When CrGaO3 (R32) (+1.5% biaxial strain in the (0001) plane) is calculated with GGA-PBEsol, the computed band gap is 1.7 eV.